We ran DFT-LDA on a freestanding sheet of HfSe8Ta2Zr (remark: doubtful: it includes the strain energy of another functional's geometry) and found that its alloy formation energy referenced to the corresponding HfTaSe4 and ZrTaSe4 sheets is 0.038 meV/atom.